Within PBEsol on r2SCAN geometries, sodium diffusion via vacancies in iridium oxide [P42/mnm, no. 136] (Ir-site substitutional–vacancy pair, vacancy also on the Ir site) (remark: not checked against measurements; a structure wasn't relaxed in its final electronic state; a saddle isn't fully relaxed; activation energies built on it missed their lab check) is found to have an Em along [1-10] of 3.94 eV, an upper-bound migration barrier for diffusion in the (1-10) plane of 4.34 eV, an upper limit on the migration energy for diffusion in all three dimensions of 4.82 eV and an E_saddle,max (solute hops) − E_min (solute–vacancy pair) of 1.49 eV. Hafnium diffusion via vacancies in tungsten [Pm-3n, no. 223] (W-site substitutional–vacancy pair, vacancy also on the W site) was studied in r2SCAN (remark: not checked against measurements), where its Em along [100] equals 3.75 eV, its upper limit on the migration energy for diffusion in all three dimensions equals 4.01 eV, its E_saddle,max (solute hops) − E_min (solute–vacancy pair) equals 0.45 eV and its impurity–vacancy binding energy (positive if attractive) equals 0.57 eV. Within PBEsol on r2SCAN geometries, molybdenum diffusion via vacancies in Ru2Al3 [I4/mmm, no. 139] (Al-site substitutional–vacancy pair, vacancy also on the Al site) (remark: not checked against measurements; activation energies built on it missed their lab check) is found to have an Em in the (001) plane of 1.03 eV, an upper limit on the migration energy for diffusion in all three dimensions of 3.84 eV and an E_saddle,max (solute hops) − E_min (solute–vacancy pair) of 1.03 eV. diffusion of the pair of substitutional P and a vacancy on Rh sites along the Σ5 (310)[001] symmetric tilt grain boundary in CsCl-type RhAl was studied in RPBE (remark: not checked against measurements; a path might leave an antisite behind), where its Em along [1-30] equals 3.90 eV, its minimum migration barrier over directions, relative to the bulk value equals -1.33 eV and its migration barrier in the easiest direction minus the bulk's, plus the segregation energy equals -3.78 eV. Be migration by the vacancy mechanism in VN [P-6m2] (on V's site, paired with a vacancy of V) was studied in r2SCAN (remark: not checked against measurements; a structure wasn't relaxed in its final electronic state; activation energies built on it missed their lab check), where its Em in the (001) plane equals 2.78 eV, its upper limit on the migration energy for diffusion in all three dimensions equals 3.38 eV and its E_saddle,max (solute hops) − E_min (solute–vacancy pair) equals 2.56 eV. Platinum diffusion via vacancies in IrAl [Pm-3m, no. 221] (Ir-site substitutional–vacancy pair, vacancy also on the Ir site) was studied in PBEsol on r2SCAN geometries (remark: not checked against measurements; an upper bound; activation energies built on it missed their lab check), where its migration barrier in all three dimensions equals 4.72 eV and its E_saddle,max (solute hops) − E_min (solute–vacancy pair) equals 3.64 eV. Within PBEsol on r2SCAN geometries, migration of the cadmium interstitial in tantalum nitride [P-62m, no. 189] (remark: not checked against measurements) is found to have an Em along [001] of 2.60 eV, a migration barrier in all three dimensions of 3.01 eV, a true interstitial energy above the ground-state configuration on a host lattice site of 0.13 eV and an activation energy for migration as a true interstitial, with no stop on a host atom's site of 2.47 eV. Tantalum diffusion via vacancies in hafnium diboride [P6/mmm, no. 191] (Hf-site substitutional–vacancy pair, vacancy also on the Hf site) was studied in r2SCAN (remark: not checked against measurements; activation energies built on it missed their lab check), where its Em in the (001) plane equals 7.34 eV, its upper limit on the migration energy for diffusion in all three dimensions equals 9.07 eV and its E_saddle,max (solute hops) − E_min (solute–vacancy pair) equals 7.34 eV. Cr migration by the interstitial mechanism in cubic BAs [F-43m] (path: the lowest for long-range travel, charge +1) was studied in HSE06 (remark: not checked against measurements), where its migration energy ΔEm equals 1.73 eV, its migration volume (positive if pressure raises the barrier) equals 4.5 Å3, its strain derivative of the migration barrier for biaxial strain in the (001) plane (tensile positive) equals -62 meV/%, its smallest signed change in migration barrier per unit tensile strain over all orientations, uniaxial stress along [110] equals -72 meV/% and its largest (most positive) strain coefficient of the migration energy among orientations, under uniaxial tension along [110] equals 11 meV/%. W migration by the interstitial mechanism in RuSi [Pm-3m] was studied in PBEsol on r2SCAN geometries (remark: not checked against measurements), where its migration barrier in all three dimensions equals 1.44 eV, its solution energy at the highest saddle point, relative to bulk W equals 9.74 eV, its true interstitial energy above the ground-state configuration on a host lattice site equals 0.97 eV and its activation energy for migration as a true interstitial, with no stop on a host atom's site equals 0.50 eV. Within r2SCAN, a single Si adatom on C11b MoSi2(110) with mixed Mo/Si termination (unreconstructed surface) (remark: this method missed its lab check on pure metals' adatoms; this ideal face wouldn't be stable in equilibrium) is found to have a migration barrier parallel to [-110] of 0.77 eV and a migration barrier across [-110] of 0.77 eV. Zinc diffusion via vacancies in nickel disilicide [Fm-3m, no. 225] (Si-site substitutional–vacancy pair, vacancy also on the Si site) was studied in RPBE on r2SCAN geometries (remark: not checked against measurements; an upper bound; activation energies built on it missed their lab check), where its migration barrier in all three dimensions equals 1.23 eV and its E_saddle,max (solute hops) − E_min (solute–vacancy pair) equals 0.81 eV. Migration of the arsenic interstitial in rhombohedral perovskite LAO (path: the lowest for long-range travel, charge +3) was studied in PBEsol (remark: an unconfirmed saddle; not checked against measurements), where its migration energy ΔEm equals 1.10 eV. Tungsten diffusion via vacancies in trinickel silicide [Pm-3m, no. 221] (Ni-site substitutional–vacancy pair, vacancy also on the Ni site) was studied in r2SCAN (remark: not checked against measurements; an upper bound; activation energies built on it missed their lab check), where its migration barrier in all three dimensions equals 1.01 eV and its E_saddle,max (solute hops) − E_min (solute–vacancy pair) equals 0.84 eV. Within r2SCAN, vacancy-mediated zirconium diffusion on the tantalum sublattice in rock salt tantalum carbide [Fm-3m, no. 225] (path: the lowest for long-range travel) (remark: not checked against measurements) is found to have a migration energy ΔEm of 5.37 eV. Within RPBE on r2SCAN geometries, lanthanum diffusion via vacancies in trimolybdenum silicide [Pm-3n, no. 223] (Mo-site substitutional–vacancy pair, vacancy also on the Mo site) (remark: not checked against measurements; activation energies built on it missed their lab check) is found to have an Em along [010] of 4.62 eV, an upper limit on the migration energy for diffusion in all three dimensions of 5.01 eV and an E_saddle,max (solute hops) − E_min (solute–vacancy pair) of 4.62 eV.